Relaxed structures from a DFT study of the ligand transfer O* + SO2Cl2 → O-SO2Cl* + Cl*, which hands Cl to a top Y atom (originally bonded to 5 O) on bare bixbyite Y2O3(111)

They can include metastable forms and reference structures, such as a clean host or a free molecule. Learned potentials proposed many of the starting structures, and made any amorphous part.

A slab (Cl2O74SY48), relaxed in r2SCAN+rVV10 with the first 40 atoms held:
125
Lattice="14.9658 0 0 -7.4829 12.9608 0 0 0 25" pbc="T T F"
O -0.028 6.558 6
O -1.793 9.699 6
O 1.81 9.658 6.001
O 3.585 6.307 6.317
O -3.818 6.697 6.316
O 0.222 12.912 6.317
O 9.199 3.11 6.449
O 7.665 6.412 6.45
O 10.955 0.029 6.457
O 5.573 3.434 6.451
O 2.027 3.454 6.459
O 9.457 9.473 6.458
Y -0.003 8.639 6.75
Y 7.278 2.026 6.811
Y 9.565 5.29 6.811
Y 5.596 5.64 6.811
Y -1.866 5.791 6.893
Y 3.394 8.45 6.894
Y -1.538 11.675 6.894
Y 11.103 2.109 7.04
Y 3.754 2.286 7.041
Y 1.62 5.534 7.039
Y 7.582 8.562 7.041
Y -3.504 8.785 7.039
Y 1.873 11.597 7.039
Y 0.318 2.337 7.259
Y -5.621 11.512 7.259
Y 5.294 12.068 7.259
O 1.976 0.774 7.368
O 13.301 1.325 7.368
O 7.161 10.857 7.368
O 5.379 0.816 7.641
O 11.563 4.25 7.64
O 5.496 7.889 7.642
O -0.355 4.382 7.806
O 3.86 10.463 7.806
O -3.515 11.071 7.805
O -1.696 7.598 8.076
O 1.743 7.694 8.076
O -0.058 10.624 8.076
O 7.556 2.279 8.978
O 5.685 5.273 8.976
O 9.208 5.401 8.978
O 10.994 1.898 9.212
O 3.626 2.48 9.213
O 7.818 8.574 9.215
O 0.289 2.112 9.44
O 2.006 5.126 9.357
O -4.048 8.654 9.359
O -5.804 11.651 9.441
O 2.034 12.135 9.359
O 5.504 12.156 9.438
Y 2.133 0.879 9.845
Y 5.577 1.336 9.808
Y 13.134 1.411 9.825
Y 11.011 4.162 9.806
Y 5.849 7.455 9.811
Y 7.17 10.668 9.835
Y -0.001 4.326 10.023
Y 7.481 4.317 10.015
Y -3.745 10.798 10.018
Y 3.738 10.797 10.017
Y 9.109 1.18 10.225
Y 3.95 4.474 10.215
Y 1.822 7.224 10.206
Y 9.382 7.299 10.224
Y -2.138 7.757 10.202
Y 0.307 10.927 10.2
O -0.299 6.526 10.601
O 1.974 9.446 10.59
O -1.686 9.946 10.6
O -2.014 3.507 10.671
O 5.445 9.463 10.681
O -3.441 12.944 10.681
O 7.142 0.062 10.822
O 11.332 6.151 10.82
O 3.968 6.735 10.821
O 5.761 3.232 11.052
O 9.284 3.364 11.058
O 7.406 6.353 11.057
O 13.213 0.941 11.954
O 1.688 1.045 11.973
O 7.531 10.974 11.963
O 0.341 4.258 12.244
O -3.977 10.527 12.232
O 3.62 11.128 12.233
O 9.465 0.747 12.395
O 3.405 4.371 12.368
O 9.575 7.82 12.394
O 1.666 7.316 12.625
O -1.991 7.861 12.678
O 0.315 10.737 12.671
Y -0.327 6.308 12.808
Y 2.181 9.521 12.771
Y -1.87 10.084 12.778
Y 7.377 0.073 12.993
Y -1.633 3.097 12.967
Y 11.2 6.35 12.991
Y 3.838 6.511 12.994
Y 5.599 9.995 12.999
Y -3.988 12.817 12.996
Y 11.566 0.182 13.137
Y 9.012 9.923 13.141
Y 1.869 2.872 13.171
Y 9.365 2.995 13.224
Y 5.395 3.345 13.217
Y 7.676 6.609 13.223
Y 0 0.002 13.278
O 7.298 2.223 13.592
O -2.051 5.165 13.576
O 9.38 5.202 13.596
O 5.754 5.523 13.591
O 4.001 8.596 13.586
O -1.981 12.123 13.582
O 3.819 1.937 13.722
O 11.377 2.323 13.736
O 7.254 8.685 13.728
O 0.004 2.083 14.05
O -5.7 11.898 14.042
O 5.667 11.94 14.04
O 1.954 4.488 15.268
O 0.296 6.309 15.364
S 0.934 5.191 15.987
Cl -0.432 3.918 16.619
Cl 1.764 5.852 17.692

A slab (Cl2O74SY48), relaxed in r2SCAN+rVV10 with the first 40 atoms held:
125
Lattice="14.9658 0 0 -7.4829 12.9608 0 0 0 25" pbc="T T F"
O -0.028 6.558 6
O -1.793 9.699 6
O 1.81 9.658 6.001
O 3.585 6.307 6.317
O -3.818 6.697 6.316
O 0.222 12.912 6.317
O 9.199 3.11 6.449
O 7.665 6.412 6.45
O 10.955 0.029 6.457
O 5.573 3.434 6.451
O 2.027 3.454 6.459
O 9.457 9.473 6.458
Y -0.003 8.639 6.75
Y 7.278 2.026 6.811
Y 9.565 5.29 6.811
Y 5.596 5.64 6.811
Y -1.866 5.791 6.893
Y 3.394 8.45 6.894
Y -1.538 11.675 6.894
Y 11.103 2.109 7.04
Y 3.754 2.286 7.041
Y 1.62 5.534 7.039
Y 7.582 8.562 7.041
Y -3.504 8.785 7.039
Y 1.873 11.597 7.039
Y 0.318 2.337 7.259
Y -5.621 11.512 7.259
Y 5.294 12.068 7.259
O 1.976 0.774 7.368
O 13.301 1.325 7.368
O 7.161 10.857 7.368
O 5.379 0.816 7.641
O 11.563 4.25 7.64
O 5.496 7.889 7.642
O -0.355 4.382 7.806
O 3.86 10.463 7.806
O -3.515 11.071 7.805
O -1.696 7.598 8.076
O 1.743 7.694 8.076
O -0.058 10.624 8.076
O 7.572 2.282 8.979
O 5.678 5.272 8.97
O 9.208 5.396 8.976
O 10.997 1.913 9.219
O 3.619 2.483 9.206
O 7.821 8.565 9.207
O 0.265 2.106 9.448
O 1.992 5.132 9.353
O -4.049 8.652 9.359
O -5.8 11.644 9.434
O 2.05 12.146 9.371
O 5.512 12.158 9.448
Y 2.13 0.872 9.813
Y 5.593 1.326 9.818
Y 11.009 4.171 9.8
Y 5.846 7.45 9.806
Y 7.177 10.662 9.82
Y 13.102 1.395 9.87
Y -0.003 4.33 10
Y 7.469 4.318 10
Y -3.728 10.791 10.03
Y 3.731 10.775 10.009
Y 3.937 4.475 10.198
Y 1.819 7.251 10.208
Y 9.381 7.297 10.219
Y -2.138 7.775 10.208
Y 0.305 10.943 10.226
Y 9.119 1.181 10.254
O -0.296 6.525 10.612
O 1.981 9.446 10.615
O -1.684 9.94 10.613
O -2.011 3.51 10.687
O 5.461 9.455 10.658
O -3.457 12.948 10.656
O 7.184 0.102 10.839
O 11.331 6.151 10.819
O 3.951 6.728 10.802
O 5.74 3.242 11.034
O 9.274 3.385 11.076
O 7.402 6.35 11.05
O 1.651 1.037 11.938
O 7.549 10.973 11.946
O 13.027 0.995 12.06
O 0.326 4.246 12.24
O -3.968 10.51 12.244
O 3.661 11.125 12.201
O 3.369 4.363 12.361
O 9.572 7.812 12.385
O 9.526 0.852 12.472
O 0.321 10.786 12.562
O 1.638 7.318 12.696
O -1.993 7.844 12.663
Y -0.34 6.323 12.79
Y -1.816 10.097 12.838
Y -1.524 3.127 12.938
Y 2.185 9.551 12.853
Y 11.199 6.369 12.985
Y 3.829 6.511 12.975
Y 5.638 9.951 12.963
Y -4.006 12.808 12.952
Y 7.406 0.063 13.075
Y 1.868 2.83 13.133
Y 9.031 9.921 13.139
Y 9.229 3.037 13.221
Y 5.351 3.351 13.195
Y 7.666 6.608 13.216
Y 4.013 12.942 13.275
Y 7.471 12.939 13.28
O -2.005 12.18 13.42
O 7.26 2.28 13.534
O 4.05 8.566 13.473
O -2.066 5.138 13.566
O 9.375 5.205 13.591
O 5.742 5.515 13.565
O 3.785 1.931 13.711
O 7.277 8.674 13.72
O 0.021 2.07 14.028
O 11.405 2.338 14.007
O -5.716 11.905 14.026
O 5.711 11.873 14.039
O -0.565 10.071 15.216
Cl 2.512 11.037 15.241
O -0.079 12.474 15.504
Cl 10.993 2.65 15.621
S 0.095 11.116 16.005

A slab (Cl2O74SY48), relaxed in r2SCAN+rVV10 with the first 40 atoms held:
125
Lattice="14.9658 0 0 -7.4829 12.9608 0 0 0 25" pbc="T T F"
O -0.028 6.558 6
O -1.793 9.699 6
O 1.81 9.658 6.001
O 3.585 6.307 6.317
O -3.818 6.697 6.316
O 0.222 12.912 6.317
O 9.199 3.11 6.449
O 7.665 6.412 6.45
O 10.955 0.029 6.457
O 5.573 3.434 6.451
O 2.027 3.454 6.459
O 9.457 9.473 6.458
Y -0.003 8.639 6.75
Y 7.278 2.026 6.811
Y 9.565 5.29 6.811
Y 5.596 5.64 6.811
Y -1.866 5.791 6.893
Y 3.394 8.45 6.894
Y -1.538 11.675 6.894
Y 11.103 2.109 7.04
Y 3.754 2.286 7.041
Y 1.62 5.534 7.039
Y 7.582 8.562 7.041
Y -3.504 8.785 7.039
Y 1.873 11.597 7.039
Y 0.318 2.337 7.259
Y -5.621 11.512 7.259
Y 5.294 12.068 7.259
O 1.976 0.774 7.368
O 13.301 1.325 7.368
O 7.161 10.857 7.368
O 5.379 0.816 7.641
O 11.563 4.25 7.64
O 5.496 7.889 7.642
O -0.355 4.382 7.806
O 3.86 10.463 7.806
O -3.515 11.071 7.805
O -1.696 7.598 8.076
O 1.743 7.694 8.076
O -0.058 10.624 8.076
O 7.553 2.28 8.979
O 5.68 5.271 8.979
O 9.204 5.399 8.977
O 10.994 1.898 9.212
O 3.626 2.483 9.215
O 7.816 8.575 9.214
O 0.29 2.11 9.438
O 2.009 5.126 9.357
O -4.05 8.656 9.359
O -5.804 11.65 9.44
O 2.033 12.135 9.359
O 5.504 12.155 9.438
Y 2.135 0.875 9.835
Y 5.577 1.337 9.809
Y 13.133 1.41 9.822
Y 11.011 4.168 9.81
Y 5.85 7.455 9.809
Y 7.17 10.668 9.836
Y 0 4.326 10.017
Y 7.48 4.318 10.017
Y -3.745 10.796 10.019
Y 3.737 10.798 10.018
Y 9.11 1.182 10.224
Y 3.949 4.476 10.225
Y 1.825 7.225 10.203
Y 9.383 7.298 10.223
Y -2.14 7.754 10.208
Y 0.305 10.929 10.201
O -0.29 6.525 10.596
O 1.973 9.444 10.596
O -1.688 9.953 10.598
O -2.01 3.503 10.665
O 5.444 9.463 10.681
O -3.442 12.945 10.681
O 7.143 0.065 10.823
O 11.325 6.158 10.821
O 3.968 6.736 10.822
O 5.753 3.234 11.058
O 9.284 3.364 11.058
O 7.403 6.353 11.057
O 13.21 0.94 11.954
O 1.684 1.04 11.964
O 7.532 10.976 11.964
O 0.345 4.252 12.233
O -3.977 10.525 12.235
O 3.617 11.133 12.233
O 9.467 0.753 12.397
O 3.394 4.383 12.396
O 9.565 7.827 12.389
O 1.667 7.312 12.646
O -1.975 7.859 12.641
O 0.315 10.742 12.67
Y -0.319 6.305 12.796
Y 2.179 9.526 12.776
Y -1.868 10.081 12.777
Y 7.378 0.075 12.993
Y -1.626 3.086 12.953
Y 11.188 6.382 13.014
Y 3.852 6.528 12.993
Y 5.6 9.999 12.997
Y -3.985 12.811 12.996
Y 11.563 0.184 13.142
Y 1.858 2.846 13.143
Y 9.012 9.922 13.146
Y 9.368 2.999 13.224
Y 5.394 3.347 13.224
Y 7.675 6.61 13.224
Y 7.479 12.957 13.286
O -2.061 5.157 13.529
O 7.299 2.227 13.591
O 9.38 5.203 13.592
O 5.756 5.524 13.591
O 4.002 8.607 13.582
O -1.98 12.125 13.578
O 3.808 1.939 13.725
O 11.383 2.328 13.748
O 7.25 8.686 13.725
O 0.01 2.083 14.043
O -5.699 11.901 14.04
O 5.664 11.942 14.041
O -0.593 6.69 15.404
O -3.084 6.954 15.504
S -1.862 6.41 16.013
Cl -2.05 4.474 16.419
Cl -1.706 7.151 17.893

A slab (Cl2O74SY48), relaxed in r2SCAN+rVV10 with the first 40 atoms held:
125
Lattice="14.9658 0 0 -7.4829 12.9608 0 0 0 25" pbc="T T F"
O -0.028 6.558 6
O -1.793 9.699 6
O 1.81 9.658 6.001
O 3.585 6.307 6.317
O -3.818 6.697 6.316
O 0.222 12.912 6.317
O 9.199 3.11 6.449
O 7.665 6.412 6.45
O 10.955 0.029 6.457
O 5.573 3.434 6.451
O 2.027 3.454 6.459
O 9.457 9.473 6.458
Y -0.003 8.639 6.75
Y 7.278 2.026 6.811
Y 9.565 5.29 6.811
Y 5.596 5.64 6.811
Y -1.866 5.791 6.893
Y 3.394 8.45 6.894
Y -1.538 11.675 6.894
Y 11.103 2.109 7.04
Y 3.754 2.286 7.041
Y 1.62 5.534 7.039
Y 7.582 8.562 7.041
Y -3.504 8.785 7.039
Y 1.873 11.597 7.039
Y 0.318 2.337 7.259
Y -5.621 11.512 7.259
Y 5.294 12.068 7.259
O 1.976 0.774 7.368
O 13.301 1.325 7.368
O 7.161 10.857 7.368
O 5.379 0.816 7.641
O 11.563 4.25 7.64
O 5.496 7.889 7.642
O -0.355 4.382 7.806
O 3.86 10.463 7.806
O -3.515 11.071 7.805
O -1.696 7.598 8.076
O 1.743 7.694 8.076
O -0.058 10.624 8.076
O 7.538 2.289 8.975
O 5.671 5.274 8.976
O 9.207 5.405 8.973
O 11.003 1.909 9.211
O 3.627 2.48 9.217
O 7.821 8.572 9.205
O 2.033 12.132 9.345
O 1.998 5.135 9.375
O -4.053 8.631 9.354
O -5.801 11.649 9.435
O 5.521 12.166 9.434
O 0.281 2.128 9.452
Y 2.138 0.878 9.834
Y 5.595 1.315 9.83
Y 13.121 1.398 9.84
Y 10.997 4.155 9.811
Y 5.845 7.461 9.805
Y 7.172 10.672 9.826
Y 0.003 4.343 10.023
Y 7.464 4.311 10.012
Y -3.747 10.785 10.02
Y 3.734 10.807 10.019
Y 9.1 1.169 10.215
Y 3.942 4.472 10.227
Y 1.867 7.285 10.201
Y 9.36 7.292 10.185
Y -2.138 7.74 10.199
Y 0.297 10.919 10.218
O -0.247 6.562 10.609
O 2.011 9.472 10.631
O -1.717 9.901 10.588
O -2.016 3.52 10.703
O 5.461 9.466 10.661
O -3.449 12.93 10.679
O 7.165 0.056 10.849
O 3.977 6.735 10.821
O 11.316 6.14 10.868
O 9.268 3.387 11.038
O 5.741 3.237 11.059
O 7.399 6.361 11.051
O 13.191 0.942 11.989
O 1.691 1.071 11.957
O 7.556 10.98 11.952
O -3.98 10.5 12.237
O 3.68 11.167 12.2
O 9.51 0.813 12.328
O 0.236 4.314 12.323
O 3.35 4.394 12.391
O 9.555 7.846 12.371
O 0.242 10.657 12.526
O 1.695 7.375 12.659
O -1.975 7.755 12.689
Y -0.169 6.408 12.784
Y -1.865 10.056 12.784
Y -1.622 2.945 12.927
Y 2.215 9.669 12.882
Y 3.86 6.546 12.994
Y 11.046 6.498 12.989
Y 5.618 10.01 12.976
Y -3.954 12.813 12.991
Y 0.02 12.945 13.1
Y 1.862 2.852 13.161
Y 9.351 2.983 13.195
Y 5.407 3.313 13.226
Y 7.626 6.605 13.221
Y 9.014 9.948 13.163
Y 11.472 0.128 13.293
Y 7.48 12.94 13.277
O 4.034 8.615 13.541
O -1.952 12.106 13.539
O 7.3 2.196 13.563
O 9.367 5.223 13.551
O 5.746 5.503 13.579
O 3.795 1.944 13.729
O 11.391 2.384 13.724
O 7.263 8.68 13.706
O 0.006 2.063 14.031
O -5.679 11.916 14.028
O 5.703 11.926 14.033
O -2.073 5.108 14.051
Cl 1.966 11.826 14.907
S -1.928 5.901 15.311
O -0.615 6.51 15.337
O -3.071 6.77 15.463
Cl -1.983 4.554 16.786

A slab (Cl2O74SY48), relaxed in r2SCAN+rVV10 with the first 40 atoms held:
125
Lattice="14.9658 0 0 -7.4829 12.9608 0 0 0 25" pbc="T T F"
O -0.028 6.558 6
O -1.793 9.699 6
O 1.81 9.658 6.001
O 3.585 6.307 6.317
O -3.818 6.697 6.316
O 0.222 12.912 6.317
O 9.199 3.11 6.449
O 7.665 6.412 6.45
O 10.955 0.029 6.457
O 5.573 3.434 6.451
O 2.027 3.454 6.459
O 9.457 9.473 6.458
Y -0.003 8.639 6.75
Y 7.278 2.026 6.811
Y 9.565 5.29 6.811
Y 5.596 5.64 6.811
Y -1.866 5.791 6.893
Y 3.394 8.45 6.894
Y -1.538 11.675 6.894
Y 11.103 2.109 7.04
Y 3.754 2.286 7.041
Y 1.62 5.534 7.039
Y 7.582 8.562 7.041
Y -3.504 8.785 7.039
Y 1.873 11.597 7.039
Y 0.318 2.337 7.259
Y -5.621 11.512 7.259
Y 5.294 12.068 7.259
O 1.976 0.774 7.368
O 13.301 1.325 7.368
O 7.161 10.857 7.368
O 5.379 0.816 7.641
O 11.563 4.25 7.64
O 5.496 7.889 7.642
O -0.355 4.382 7.806
O 3.86 10.463 7.806
O -3.515 11.071 7.805
O -1.696 7.598 8.076
O 1.743 7.694 8.076
O -0.058 10.624 8.076
O 7.57 2.267 8.984
O 5.668 5.273 8.969
O 9.207 5.398 8.971
O 11.001 1.913 9.222
O 3.631 2.477 9.215
O 7.818 8.565 9.207
O -4.061 8.645 9.348
O 2 5.137 9.356
O -5.805 11.654 9.43
O 2.046 12.143 9.373
O 0.268 2.102 9.455
O 5.514 12.159 9.451
Y 2.14 0.876 9.828
Y 5.609 1.315 9.836
Y 11.004 4.169 9.798
Y 5.844 7.45 9.804
Y 7.176 10.661 9.817
Y 13.099 1.39 9.895
Y 0.008 4.331 9.992
Y 7.465 4.317 9.988
Y -3.753 10.792 10.01
Y 3.731 10.783 10.018
Y 3.939 4.474 10.211
Y 1.829 7.262 10.217
Y 9.375 7.295 10.22
Y -2.149 7.761 10.191
Y 0.304 10.926 10.216
Y 9.131 1.181 10.268
O -0.292 6.532 10.607
O 1.996 9.452 10.631
O -1.719 9.935 10.561
O -2.004 3.518 10.677
O 5.457 9.453 10.656
O -3.436 12.939 10.677
O 11.327 6.148 10.817
O 3.956 6.732 10.82
O 7.212 0.079 10.893
O 5.745 3.241 11.038
O 7.401 6.348 11.047
O 9.256 3.401 11.065
O 7.564 10.966 11.935
O 1.678 1.037 11.952
O 13.015 1.015 12.099
O 0.344 4.247 12.231
O -3.981 10.532 12.227
O 3.66 11.127 12.217
O 3.375 4.367 12.378
O 9.581 7.817 12.384
O 9.593 0.923 12.464
O 0.241 10.674 12.503
O 1.64 7.331 12.704
O -1.998 7.848 12.67
Y -0.332 6.33 12.78
Y -1.872 10.078 12.753
Y -1.494 3.141 12.908
Y 2.175 9.592 12.885
Y 11.193 6.358 12.985
Y 3.828 6.525 12.993
Y 5.639 9.934 12.953
Y -3.961 12.803 12.991
Y 1.879 2.826 13.15
Y 9.028 9.924 13.144
Y 0.019 12.916 13.126
Y 9.162 3.032 13.212
Y 5.356 3.339 13.199
Y 7.667 6.606 13.215
Y 7.476 12.936 13.276
Y 4.002 12.904 13.365
O 7.232 2.202 13.522
O -2.056 5.144 13.529
O 4.024 8.586 13.53
O 9.369 5.2 13.585
O 5.749 5.51 13.565
O -1.943 12.125 13.559
O 3.796 1.928 13.729
O 7.279 8.668 13.712
O 0.02 2.073 14.024
O 5.747 11.828 14.008
O -5.695 11.91 14.021
O 11.393 2.56 14.196
Cl 1.895 11.661 14.908
S 11.464 2.24 15.666
O 11.729 0.832 15.808
Cl 9.432 2.454 16.153
O 12.164 3.191 16.45

A slab (Cl2O74SY48), relaxed in r2SCAN+rVV10 with the first 40 atoms held:
125
Lattice="14.9658 0 0 -7.4829 12.9608 0 0 0 25" pbc="T T F"
O -0.028 6.558 6
O -1.793 9.699 6
O 1.81 9.658 6.001
O 3.585 6.307 6.317
O -3.818 6.697 6.316
O 0.222 12.912 6.317
O 9.199 3.11 6.449
O 7.665 6.412 6.45
O 10.955 0.029 6.457
O 5.573 3.434 6.451
O 2.027 3.454 6.459
O 9.457 9.473 6.458
Y -0.003 8.639 6.75
Y 7.278 2.026 6.811
Y 9.565 5.29 6.811
Y 5.596 5.64 6.811
Y -1.866 5.791 6.893
Y 3.394 8.45 6.894
Y -1.538 11.675 6.894
Y 11.103 2.109 7.04
Y 3.754 2.286 7.041
Y 1.62 5.534 7.039
Y 7.582 8.562 7.041
Y -3.504 8.785 7.039
Y 1.873 11.597 7.039
Y 0.318 2.337 7.259
Y -5.621 11.512 7.259
Y 5.294 12.068 7.259
O 1.976 0.774 7.368
O 13.301 1.325 7.368
O 7.161 10.857 7.368
O 5.379 0.816 7.641
O 11.563 4.25 7.64
O 5.496 7.889 7.642
O -0.355 4.382 7.806
O 3.86 10.463 7.806
O -3.515 11.071 7.805
O -1.696 7.598 8.076
O 1.743 7.694 8.076
O -0.058 10.624 8.076
O 7.554 2.273 8.981
O 5.677 5.267 8.972
O 9.211 5.386 8.976
O 10.993 1.907 9.218
O 3.628 2.487 9.208
O 7.813 8.575 9.207
O 0.284 2.122 9.439
O 2.012 5.121 9.358
O -4.036 8.634 9.353
O -5.803 11.651 9.435
O 2.022 12.131 9.367
O 5.51 12.162 9.443
Y 2.14 0.872 9.82
Y 5.577 1.332 9.808
Y 13.126 1.411 9.798
Y 11.001 4.178 9.832
Y 5.851 7.459 9.805
Y 7.186 10.666 9.867
Y 0.007 4.336 10.012
Y 7.47 4.313 10.014
Y -3.734 10.783 10.025
Y 3.733 10.806 10.016
Y 9.103 1.17 10.234
Y 3.952 4.473 10.223
Y 1.861 7.244 10.181
Y 9.372 7.294 10.185
Y -2.126 7.736 10.223
Y 0.267 10.907 10.226
O -0.235 6.528 10.575
O 1.969 9.458 10.602
O -2.009 3.513 10.687
O 5.44 9.465 10.681
O -1.705 9.91 10.662
O -3.444 12.948 10.658
O 7.141 0.055 10.829
O 3.982 6.732 10.817
O 11.313 6.157 10.913
O 7.388 6.341 11.041
O 5.742 3.234 11.058
O 9.272 3.363 11.058
O 13.194 0.949 11.944
O 1.685 1.069 11.937
O 7.548 10.953 11.991
O -4.013 10.554 12.197
O 3.613 11.155 12.23
O 0.235 4.288 12.302
O 9.491 7.851 12.305
O 9.459 0.758 12.415
O 3.35 4.398 12.387
O 1.703 7.339 12.606
O -1.9 7.73 12.601
O 0.282 10.712 12.712
Y -0.176 6.38 12.778
Y 2.184 9.563 12.783
Y -1.613 2.976 12.913
Y -1.971 10.031 12.905
Y 7.366 0.048 13.004
Y 3.871 6.536 12.991
Y 5.625 9.996 12.998
Y -3.995 12.819 12.972
Y 11.059 6.645 13.083
Y 11.547 0.179 13.152
Y 1.854 2.848 13.151
Y 9.354 3.027 13.217
Y 5.388 3.335 13.225
Y 7.643 6.616 13.212
Y 9.084 9.903 13.279
Y 7.491 12.914 13.253
O -2.003 12.124 13.541
O 7.29 2.231 13.575
O 9.405 5.258 13.566
O 5.749 5.51 13.574
O 4.004 8.612 13.565
O 3.788 1.953 13.717
O 11.392 2.375 13.687
O 7.244 8.673 13.727
O -0.002 2.039 13.983
O -5.695 11.948 14.031
O 5.657 11.95 14.03
O -2.102 5.14 14.087
Cl -3.794 8.83 14.884
O -0.279 6.147 15.255
S -1.587 5.528 15.453
O -2.554 6.222 16.227
Cl -1.229 3.759 16.356

A slab (Cl2O74SY48), relaxed in r2SCAN+rVV10 with the first 40 atoms held:
125
Lattice="14.9658 0 0 -7.4829 12.9608 0 0 0 25" pbc="T T F"
O -0.028 6.558 6
O -1.793 9.699 6
O 1.81 9.658 6.001
O 3.585 6.307 6.317
O -3.818 6.697 6.316
O 0.222 12.912 6.317
O 9.199 3.11 6.449
O 7.665 6.412 6.45
O 10.955 0.029 6.457
O 5.573 3.434 6.451
O 2.027 3.454 6.459
O 9.457 9.473 6.458
Y -0.003 8.639 6.75
Y 7.278 2.026 6.811
Y 9.565 5.29 6.811
Y 5.596 5.64 6.811
Y -1.866 5.791 6.893
Y 3.394 8.45 6.894
Y -1.538 11.675 6.894
Y 11.103 2.109 7.04
Y 3.754 2.286 7.041
Y 1.62 5.534 7.039
Y 7.582 8.562 7.041
Y -3.504 8.785 7.039
Y 1.873 11.597 7.039
Y 0.318 2.337 7.259
Y -5.621 11.512 7.259
Y 5.294 12.068 7.259
O 1.976 0.774 7.368
O 13.301 1.325 7.368
O 7.161 10.857 7.368
O 5.379 0.816 7.641
O 11.563 4.25 7.64
O 5.496 7.889 7.642
O -0.355 4.382 7.806
O 3.86 10.463 7.806
O -3.515 11.071 7.805
O -1.696 7.598 8.076
O 1.743 7.694 8.076
O -0.058 10.624 8.076
O 7.55 2.288 8.98
O 5.677 5.268 8.996
O 9.191 5.402 8.984
O 10.994 1.902 9.211
O 3.636 2.487 9.222
O 7.809 8.55 9.22
O 2.032 12.147 9.347
O 0.29 2.111 9.437
O 2.019 5.121 9.373
O -4.05 8.649 9.355
O -5.8 11.649 9.439
O 5.511 12.158 9.431
Y 2.132 0.889 9.849
Y 5.577 1.331 9.803
Y 13.138 1.414 9.822
Y 11.018 4.157 9.81
Y 5.817 7.449 9.831
Y 7.17 10.663 9.82
Y 0.006 4.334 10.036
Y 7.476 4.305 10.027
Y -3.737 10.794 10.012
Y 3.738 10.812 10.009
Y 9.112 1.182 10.225
Y 1.818 7.233 10.2
Y 9.398 7.298 10.192
Y -2.113 7.748 10.209
Y 0.304 10.933 10.191
Y 3.953 4.481 10.271
O -0.293 6.52 10.611
O 1.977 9.471 10.573
O -1.683 9.944 10.6
O -2.008 3.506 10.672
O 5.442 9.468 10.665
O -3.44 12.938 10.673
O 7.147 0.066 10.819
O 11.333 6.157 10.799
O 3.95 6.713 10.868
O 5.764 3.21 11.092
O 9.281 3.366 11.062
O 7.364 6.331 11.131
O 13.208 0.931 11.941
O 7.545 10.969 11.94
O 1.705 1.072 11.976
O 0.397 4.257 12.248
O -3.969 10.515 12.226
O 3.622 11.148 12.219
O 9.474 0.748 12.388
O 9.596 7.83 12.379
O 3.523 4.366 12.483
O 1.653 7.379 12.534
O -1.983 7.854 12.659
O 0.31 10.744 12.652
Y 2.18 9.567 12.755
Y -1.859 10.075 12.783
Y -0.313 6.307 12.88
Y 7.404 0.042 12.992
Y -1.628 3.085 12.973
Y 11.259 6.347 12.976
Y 5.608 9.995 12.978
Y -3.999 12.785 12.973
Y 11.572 0.183 13.145
Y 3.587 6.562 13.095
Y 9.027 9.954 13.137
Y 1.836 2.871 13.244
Y 9.375 2.991 13.229
Y 7.868 6.713 13.202
Y 5.349 3.145 13.252
Y 7.475 12.95 13.256
O -2.047 5.147 13.51
O 4.006 8.611 13.518
O -1.978 12.131 13.543
O 7.304 2.186 13.596
O 9.434 5.213 13.571
O 11.377 2.327 13.706
O 7.288 8.71 13.719
O 3.79 1.865 13.759
O -0.016 2.028 14.021
O -5.701 11.9 14.026
O 5.672 11.924 14.014
Cl 5.811 5.493 14.57
O 0.313 6.895 15.143
O 2.63 6.169 15.212
Cl 0.754 4.206 15.776
S 1.353 6.218 15.92
O 1.41 6.543 17.301
